1. SnGe2 [I41/amd], (101) slab, 8.2 Å film, hydrogen-capped: HSE06 hybrid DFT electron affinity (EA) 3.85 eV
2. La3Pd [Cmcm]: r2SCAN meta-GGA lattice constant a 3.960 Å, lattice constant b 12.42 Å, c-axis length 10.24 Å, crystallographic density Dx 6.903 g cm⁻³, avg. NN distance rNN 3.028 Å, shortest interatomic distance 2.986 Å
3. D019 Ti3Sn [P63/mmc], Ta substituting for Sn, 1 in 6: PBEsol+DMFT maximum long-time d-shell magnetic moment in the paramagnetic phase 0.286 μB, largest instantaneous d-electron local moment 1.702 μB
4. AgCu2O4 [C2/c], Cd_Cu defect, 1 in 8: HSE06 hybrid DFT substitution energy 0.07 eV
5. Sn6Te4Se [C2]: r2SCAN meta-GGA mean Se–neighbor distance (6 nearest neighbors) 3.071 Å, mean Te–neighbor distance (6 nearest neighbors) 3.167 Å
6. La2Ag3GaAl4 [P-4m2], Pb substituting for Ga, 1 in 4: PET-MAD-S 1.6 (machine-learned potential) substitution energy 0.69 eV
7. YAg5Al7 [C2], neutral Al-on-Ag antisite (next to 4 Ag and 6 Al), 26-atom cell: r2SCAN+rVV10+SOC density of electronic states g(E) within roughly 0.4 eV on either side of the Fermi level 0.254 states/eV per atom
8. LiSr3Ru2O9 [P-3], neutral V_Ru defect, 45-atom cell: r2SCAN meta-GGA density of electronic states g(E) within roughly 0.4 eV on either side of the Fermi level 0.522 states/eV per atom
9. TiCoCuAl [F-43m]: r2SCAN meta-GGA density of electronic states g(E) within roughly 0.4 eV on either side of the Fermi level 0.725 states/eV per atom
10. LaCo2P2 [P4/nmm], (100) surface, 4.0 Å film: HSE06 hybrid DFT calculated band-gap energy 0.00 eV; vs experiment: bulk LaCo2P2 (I4/mmm): band gap = 0 eV (a metal, no gap)
11. AsS2 [P21], Ru_S defect (site 8 of 8), 1 in 16: HSE06 hybrid DFT calculated maximum bandgap in the neighbourhood of the Fermi energy 0.354 eV, calculated energy of the lowest unoccupied state relative to the highest occupied state 0.312 eV, total magnetization of the cell 1.992 μB, maximum local spin moment 0.790 μB
12. Sr2ZnNBi [P21/m]: r2SCAN+D3(BJ)-ATM calculated Eg (direct) 0.619 eV
13. Sc4RhAu2Ag [R-3m], (10-10) slab, 5.4 Å film: r2SCAN+SOC calculated band-gap energy 0.00 eV
14. Fe10CoNi [P-1]: MEAM (force field) bulk modulus K 181 GPa
15. Mg4ZnSSe4 [P1]: SCAN0 median photon energy of the optical transitions 8.240 eV
16. Sr2CuP2O8 [C2/m], neutral P vacancy, 26-atom cell, from the pure elements: r2SCAN meta-GGA (remark: not the ground state) defect formation energy 12.45 eV
17. Na4Al2Sc2Te3Se5 [Cm]: HSE06 hybrid DFT average volume per atom 24.5 A^3/atom
18. Hf4O [Fdd2], (110) slab, 14.9 Å film: r2SCAN meta-GGA WF 3.43 eV
19. rutile NiF2 [P42/mnm], Cu substituting for Ni, 1 in 8: r2SCAN+rVV10 calculated maximum bandgap in the neighbourhood of the Fermi energy 1.611 eV, calculated energy of the lowest unoccupied state relative to the highest occupied state 0.824 eV; vs experiment: undoped NiF2 (P42/mnm): band gap = 9.0 eV
20. AuGaTe2 [Ibam], ultrathin sheet, 2 layers: r2SCAN+D3(BJ) calculated Eg (direct) 0.810 eV
21. Hf8C4N [R-3m]: DFT-LDA (remark: doubtful: the average over energy may be far from the value at the Fermi level itself, and can even change the other way) density of electronic states g(E) within roughly 0.4 eV on either side of the Fermi level 0.360 states/eV per atom
22. Ba3AuAg3, (100) film, about 11 Å thick (on the ordered crystal's own axes): DFT (PBEsol) lattice constant a 4.657 Å, lattice constant b 16.91 Å, avg. NN distance rNN 3.013 Å, out-of-plane distance between the outermost atoms 9.648 Å
23. SnGe2C [P-6m2], neutral V_Ge defect (next to 4 Ge), 32-atom cell, from the pure elements: r2SCAN meta-GGA defect formation energy 1.56 eV
24. Rb2MgHF3, (100)-cut slab, about 10 Å thick ({100} on the underlying tetragonal axes): r2SCAN meta-GGA electron affinity (EA) 0.38 eV
25. monoclinic zirconia [P21/c], (001) slab, 7.8 Å film: DFT (PBEsol) IP 7.16 eV
26. BaSr2Pd2 [Cmc21], (100) slab, 8.9 Å film: vdW-DF3-opt2 WF 2.79 eV
27. TiRh2Ge [I4/mmm]: HSE12 calculated band-gap energy 0.00 eV
28. Ca2Pt3InAl4 [P-4m2], neutral Ca_i defect, 30-atom cell: DFT (PBEsol) density of electronic states g(E) within roughly 0.4 eV on either side of the Fermi level 0.458 states/eV per atom
29. LaSc5Rh4 [P4/mmm], (110) slab, 9.1 Å film: optB88-vdW WF 3.86 eV
30. BaPbMgN6Ge6O6 [R3]: HSE12s calculated band-gap energy 4.35 eV
31. LiCuAg3Zn4 [Imm2]: HSE03 average volume per atom 15.3 A^3/atom
32. Sn2SSe [Pmc21], sheet, 4 layers: DFT-LDA cleavage energy Ecl 0.42 J m⁻²